compound & space group & system & theory & remark & result \\
\hline
amorphous ternary oxide containing indium and zinc in a mole ratio of 1 to 1 & - & O atom (neighbours Zn at 2.03 Å (which has 4 O), Zn at 2.07 Å (4 O), In at 2.10 Å (5 O), In at 2.18 Å (6 O); 2.52 Å from the defect) at an O vacancy holding one H (charge -1; as H on metal; the missing O was bonded to 2 In and 1 Zn; nearest metals In at 1.9 Å, Zn at 2.1 Å, In at 2.2 Å, In at 3.2 Å and Zn at 3.6 Å) & HSE06 ΔSCF on r²SCAN geometries & not checked against measurements; a learned potential made the glass; the structure isn't a minimum in HSE06; it may ionize in a larger cell; metals trap two of the electrons, and in HSE06 such forms are almost never as stable as charge +1; without the cell's charged background, about 0.2 eV higher per unit of positive charge & core-electron binding energy shift ΔCEBE of O 1s from the O mean in the defect-free film -0.09 eV \\
gas-phase reaction W(NtBu)2(OiPr)2 → W(NtBu)2(OiPr) + OiPr & - & - & PBE0-D3(BJ) & - & length of the W-O bond to the dissociating ligand before dissociation 1.886 Å; total Wiberg-Mayer bond order to the leaving ligand 0.84; compliance-based force constant of the bond that breaks 399 N/m; net charge on the dissociating ligand in the undissociated reactant from Bader analysis -0.57 e; non-ZPE-corrected dissociation energy to fragments in their unrelaxed geometries 457 kJ mol⁻¹ \\
SiCl$_{2}$ on Ru(0001) with every fcc hollow filled by H & - & molecular adsorption, coverage 0.99 nm⁻² & rev-vdW-DF2 & not checked against measurements; a bond of the surface opens & E$_{ads}$ (negative for stable adsorption) -2.03 eV \\
Al1 Pd1 & P2$_{1}$3, no. 198 & 0.2 at.% Al-rich & PBEsol + transition-state theory with r²SCAN vibrations & the same calculation in r2SCAN missed its lab check on diffusion in compounds & activation energy for net-transport (not tracer) diffusion of Pd at 300 °C 2.89 eV; log₁₀(D / cm² s⁻¹) for net Pd transport at 100 °C (non-tracer) -40.9; log₁₀(D / cm² s⁻¹) for net Pd transport at 300 °C (non-tracer) -27.3; log₁₀(D / cm² s⁻¹) for net Pd transport at 400 °C (non-tracer) -23.5 \\
interstitial H at the coincidence interface of Si-terminated CoSi2(111) with bcc Ta(110) & - & one solute per 1.22 nm² of interface, lattice-matched at 5:8 surface cells with a 24.7° twist, mismatch strain of 0.5% and -1.5% taken up by Ta & RPBE & the same calculation in r2SCAN missed its lab check; an idealized interface, with no sites tried inside the Ta; the conductor would break within itself first & Rice-Wang change in work of separation per solute atom, solute on the CoSi$_{2}$ fracture surface (negative if embrittling) -0.13 eV \\
Ge1 Hf1 Ni1 & Pnma, no. 62 & r²SCAN meta-GGA geometry, axes labelled c, a, b from longest to shortest & PBEsol + Boltzmann transport with a constant relaxation time & the same calculation in r2SCAN missed its lab check on Hall coefficients for a constant mean free path; so anisotropic that a polycrystal's value can lie far from the mean & ordinary R$_{H}$ (B ∥ a, B → 0, 295 K) -124 ×10⁻¹⁰ m³/C; ordinary low-field Hall coefficient R$_{H}$ for B ∥ b at 295 K (negative for electrons) 20.8 ×10⁻¹⁰ m³/C; low-field ordinary Hall coefficient R$_{H}$ at 295 K for B ∥ c 97.2 ×10⁻¹⁰ m³/C; direction-averaged ordinary low-field Hall coefficient R$_{H}$ at 295 K (negative for electrons) -1.88 ×10⁻¹⁰ m³/C \\
gaseous [TiEt4]2 & - & - & PBE0-D3(BJ) & - & Ti-C bond distance, center to ligand 2.073 Å; IAO atomic charge at the Ti centre 1.40 e; q(Ti) of the central atom from Bader analysis 1.92 e; M···M distance (M = central atom) 4.934 Å \\
the reaction IrI2* → IrI* + I* on Si-terminated IrSi(011) (axes b < a < c) & - & - & rev-vdW-DF2 & - & d(Ir–I) at the transition state for the bond being cleaved 3.43 Å; abs(ν$_{imag}$) at the TS, rigid slab 32 cm-1; net Bader charge of the adsorbate at the transition state -1.25 e; ZPVE correction to the forward barrier height 0.00 eV \\
CH$_{3}$OH* + F* -> CH$_{3}$O* + HF* on Mo (321) & - & - & RPBE//rev-vdW-DF2 & - & energy barrier measured from the isolated adsorbed reactants 0.78 eV \\
reaction (Cp)* → CHCHCHCHCH* on Si-terminated PtSi(011) (axes b < a < c) & - & - & harmonic transition-state theory on optB88-vdW//rev-vdW-DF2 & the same calculation in rev-vdW-DF2 missed its lab check on barriers & log10(k$_{1}$/s⁻¹), forward step, T = 200 °C -3.1; log10(k$_{1}$/s⁻¹), forward step, T = 300 °C -0.1; log10(k$_{1}$/s⁻¹), forward step, T = 400 °C 2.0; log10 k$_{r}$ (s⁻¹) for the reverse reaction at 300 °C 0.0 \\
a shorted capacitor of tetragonal (P4mm) PbZr0.5Ti0.5O3 (001) between Pt(001) electrodes & - & 17 cation planes thick, ending in (Zr,Ti)O2, ordered alloy, fcc Pt strained to fit the film, abrupt single-domain model & HSE06 band edges on the r²SCAN+rVV10 line-up & this method missed its lab check & electron injection barrier at the electrode from which the polarization points away 1.75 eV; electron injection barrier at the electrode to which the polarization points 1.33 eV; depth of the valence-band maximum below the electrode Fermi level (P away from the interface) 1.79 eV; hole barrier height for polarization directed toward the interface 2.20 eV \\
chlorine-terminated Si(110) surface & - & reaction H(g) + Cl* → HCl(g) (abstraction by a radical) at a surface Si atom, A = 1.25 nm² per surface cell & HSE06-D3(BJ)//r²SCAN+rVV10 with a CCSD(T) cluster correction & not checked against measurements; includes the strain of a crowded layer & adsorption energy before reaction (negative if bound) 0.00 eV; energy change on going from the separated reactants to the separated products -0.89 eV; reaction energy ΔE, separated reactants → adsorbed products (before desorption) -1.10 eV; desorption energy E$_{des}$ (gaseous product) 0.21 eV \\
O4 Sn1 Zn2 & P4$_{1}$22, no. 91 & Sr incorporated on the Sn sublattice, dopant-favourable growth limit, (Δμ_Sr, Δμ_Sn) = (-5.67, -3.41) eV with respect to the elements & r²SCAN with HSE06 band edges + a polaron self-interaction correction & not checked against measurements & defect formation energy of the -1 charge state for E$_{F}$ at the valence band edge 6.38 eV \\
polar o-phase (Pca21) Hf$_{0.5}$Zr$_{0.5}$O$_{2}$ (101) film with 8 layers of metal ions and vacuum on both sides & - & polar axis c, Hf and Zr in alternate planes, in-plane lattice relaxed, with areas as cut, with 1 × (OH⁻ added on the positive face and H⁺ added on the negative face) per 37 Å² cell & LDA on r²SCAN+rVV10 geometries & not checked against measurements & specific surface energy (mean of both faces, relative to the crystal and free H2O at 0 K) 1.21 J m-2; energy with respect to the bulk monoclinic (P21/c) phase and isolated H$_{2}$O at 0 K 391.5 meV per cation; energy of the uncleaved crystal above the bulk monoclinic phase (space group P21/c) 43.3 meV per cation \\
polar orthorhombic Hf$_{0.25}$Zr$_{0.75}$O$_{2}$ (space group 29) with cation-site Sr at 3.12% and compensating O vacancies on 1.56% of the O sublattice & - & fully relaxed, single Zr$_{24}$Hf$_{7}$SrO$_{63}$ SQS & HSE & - & mean strain-clamped static permittivity, electronic plus ionic 24.1; static k value along the long a-axis at fixed strain 20.8; b-axis static k value at fixed strain 25.4; ε$_{33}$^S (static, polar axis c) 26.2 \\
insertion SiH$_{3}$N(CH$_{3}$)$_{2}$(g) + SiCl$_{2}$(g) → CH$_{3}$N(CH$_{3}$)SiH$_{2}$SiHCl$_{2}$(g) & - & - & transition-state theory with Eckart tunneling on PW6B95-D3(BJ)//ωB97X-D3(BJ) & the same calculation in ωB97M-V missed its lab check on rates; may be far slower at low pressure & common logarithm of the high-pressure limiting rate coefficient in cm³ molecule⁻¹ s⁻¹ at 100 °C -18.6; common logarithm of the high-pressure limiting rate coefficient in cm³ molecule⁻¹ s⁻¹ at 200 °C -17.9; common logarithm of the high-pressure limiting rate coefficient in cm³ molecule⁻¹ s⁻¹ at 300 °C -17.4; common logarithm of the high-pressure limiting rate coefficient in cm³ molecule⁻¹ s⁻¹ at 400 °C -17.1 \\
amorphous 4:2:3 indium-gallium-zinc oxide & - & In atom (bonded to 6 O; 3.99 Å from the defect) at an O vacancy (charge +2; the missing O was bonded to 3 In and 1 Ga; nearest metals In at 2.0 Å, In at 2.4 Å, In at 2.7 Å, Ga at 2.9 Å and In at 3.2 Å) & r²SCAN & such values missed their lab check, which had only other elements; a learned potential made the glass & ¹¹⁵In NMR quadrupolar coupling parameter C_Q -129 MHz; EFG tensor asymmetry 0.89 \\
c-In$_{2}$O$_{3}$ & - & O-Si pair ($\mathrm{O_{i}}$–$\mathrm{Si_{In}}$), charge +2, spin 1/2, on the In site with 6 O at a mean 2.19 Å, about C1 symmetry, nucleus: O with 1 Si at 1.77 Å and 2 In at 2.21 to 2.25 Å, 2.36 Å from the atom with the most spin & DD-PBE0 on HSE06 geometries & the sign means little, as η is near 1 & eQV_zz/h at the ¹⁷O nucleus -3.23 MHz \\
one He atom on free-standing monolayer h-BN with a four-atom hole (one N and its three neighbours) whose 6 rim atoms each carry one H & - & - & RPBE-D3(0) on r²SCAN+rVV10 geometries & r2SCAN+rVV10 missed its lab check on the few such cases measured & physisorption energy (negative if bound) -0.030 eV \\
Au & Fm-3m & interstitial H & r²SCAN + defect scattering theory & - & dρ_0/dc (c → 0) 1.29 μΩ cm per at.% \\
an isolated pair of neutral Xe and La atoms & - & lowest electronic state found, relative to the separate atoms & scalar-relativistic r²SCAN & not checked against measurements & pair potential V(r) at r = 0.8 Å 804.0 eV; pair potential V(r) at r = 0.9 Å 520.3 eV; pair potential V(r) at r = 1 Å 346.1 eV; pair potential V(r) at r = 1.1 Å 239.5 eV \\
amorphous SiOCN with 11% H (modelled as Si40O40N18C10H14) & - & one H2O molecule & transition-state theory on rev-vdW-DF2 on r²SCAN+rVV10 geometries & not checked against measurements; the glass is a bond-switching model; for the intact gas, which may also react with the glass; uncertain by an order of magnitude or more; a real film may be far more permeable; in some cells the top is approximate, as no saddle converged & common logarithm of the infinite-dilution permeability in mol m⁻¹ s⁻¹ Pa⁻¹ at T = 200 °C (median of 5 supercells) -17.9; common logarithm of the infinite-dilution permeability in mol m⁻¹ s⁻¹ Pa⁻¹ at T = 400 °C (median of 5 supercells) -17.0 \\
an O vacancy in amorphous In-Ga oxide (In:Ga = 1:1) & - & - & DD-PBE0 & a learned potential made the glass; not checked against measurements; some of its traps are shallow in r2SCAN, and may ionise in a larger cell & standard deviation of the (+2/0) charge transition level over sites 0.44 eV; site-to-site standard deviation of the +2/0 thermodynamic transition level, allowing any energy-lowering hop in each charge state 0.41 eV; inter-site standard deviation of the ε(+2/0) transition level, same-site charge states 0.37 eV \\
wurtzite Al0.67Sc0.33N with Y on 16.7% of the cation sites & - & (0001) film at +1% biaxial strain, one quasi-random Al24Sc16Y8N48 cell, single domain & GGA-PBEsol & not checked against measurements & piezoelectric coefficient e$_{33}$ 3.57 C m⁻²; piezoelectric coefficient e$_{31}$ -0.85 C m⁻²; piezoelectric coefficient e$_{15}$ -0.17 C m⁻²; piezoelectric stress constant e$_{31}$,f of a clamped thin film -4.16 C m⁻² \\
Mo substituting for Sc at the Σ5 (310)[001] symmetric tilt grain boundary in L1_2-Al$_{3}$Sc & - & solute on the Sc site 3.7 Å away from the interface plane, boundary area of 1.06 nm² per solute atom & r²SCAN & not checked against measurements & E$_{seg}$ vs. substitutional solute in bulk Al$_{3}$Sc (E$_{seg}$ < 0: segregation favored) -0.73 eV \\
3C-SiC & - & C vacancy, 3C polytype, charge +1, spin 1/2, about Cs symmetry, nucleus: Si with 3 C at 1.86 to 1.90 Å, with the most spin & DD-PBE0 on HSE06 geometries & - & net spin within the atom's Voronoi cell 0.161 electrons \\
polar orthorhombic (Pca21) ZrO2 with N on 1.56% of the anion sites and F on 1.56% of the anion sites & - & stress-free, Zr32O62NF cell, single domain, axis 1 the long one and 3 along the polarization as counted from fluorite & r²SCAN+rVV10 & not checked against measurements & piezoelectric modulus d$_{33}$ -2.2 pm/V; piezoelectric modulus d$_{31}$ -2.4 pm/V; piezoelectric modulus d$_{32}$ -3.1 pm/V; piezoelectric modulus d$_{15}$ -2.9 pm/V; piezoelectric modulus d$_{24}$ 8.0 pm/V; effective piezoelectric coefficient d33,f of a clamped film along c -3.94 pm/V \\
an isolated pair of neutral Fe and La atoms & - & lowest electronic state found, relative to the separate atoms & scalar-relativistic Hartree-Fock & not checked against measurements & pair potential V(r) at r = 0.3 Å 8959.0 eV; pair potential V(r) at r = 0.35 Å 6021.6 eV; pair potential V(r) at r = 0.4 Å 4219.2 eV; pair potential V(r) at r = 0.45 Å 2985.8 eV; pair potential V(r) at r = 0.5 Å 2125.5 eV; pair potential V(r) at r = 0.6 Å 1152.3 eV \\
a free-standing (001) film of 2 cation layers cut from polar orthorhombic (Pca21) HfO2 & - & polar axis c, with 2 H2O taken up on each face per 26 Å² cell, faces named by its polarization as cut & r²SCAN+rVV10 & not checked against measurements; the film left that phase as it relaxed, and what it became depends on the search & mean cation q$_{Bader}$ (cation layer 1 from the +P face) 2.68 e; mean cation q$_{Bader}$ (cation layer 2 from the +P face) 2.68 e \\
gas-phase reaction MoCp2H2 → MoCpH2 + Cp & - & - & ωB97M-V//PBE0-D3(BJ) & not checked against measurements; unsure, as CCSD(T) disagrees; a ground state's spin is unsure & bond strength as the dissociation enthalpy at T = 298 K 484.6 kJ mol⁻¹; Δ$_{r}$G (298 K, 1 bar) 407 kJ mol⁻¹; Δ$_{r}$G (500 K, 1 bar) 355 kJ mol⁻¹; Δ$_{r}$G (700 K, 1 bar) 303 kJ mol⁻¹ \\
aqueous-phase Si–N bond cleavage by H2O in the silicon nitride model cluster SiF$_{3}$-NHSiH$_{3}$ & - & neat H₂O, associative path, 3 added explicit H₂O & r²SCAN-D4/SMD//B3LYP-D4 & this method missed its lab check; the change with temperature is unreliable; ωB97M-V's Si-N barriers are far below those from measured etch rates & log10 of the Eyring rate constant per bond (s⁻¹) in pure water at 80 °C 8.1; log10 of the Eyring rate constant per bond (s⁻¹) in pure water at 160 °C 7.6 \\
bare (101) surface of anatase TiO$_{2}$ & - & ordered monolayer of the sulfonic acid C6H6O3S (R-SO3H → RSO3* + H*, R = phenyl, H* on a surface anion) & r²SCAN+rVV10 on rev-vdW-DF2 geometries & this kind of calculation missed its lab check & SAM packing density with the lowest energy per adsorbate (2.58 vs 3.45 vs 5.17) 2.58 molecules/nm² \\